{"formula": "EuSO4", "sg": "Pnma", "xc": "r2SCAN shifted to the HSE06 gap", "direct absorption onset at α = 1 μm⁻¹ [eV]": 4.69, "computed absorption onset relative to the band gap [eV]": 0.49, "direct absorption onset at α = 10 μm⁻¹ [eV]": 5.23, "direct optical absorption coefficient α at λ = 589 nm [per μm]": 0.00, "ideal PCE at 0.5 μm absorber thickness (direct transitions only) [%]": 0.0}
{"formula": "monoclinic Fe3TeO8", "sg": "P2, No. 3", "xc": "r2SCAN+U", "main component Vzz of the EFG tensor at Te [×10²¹ V/m²]": -4.11, "tellurium electric field gradient (EFG) asymmetry parameter": 0.28}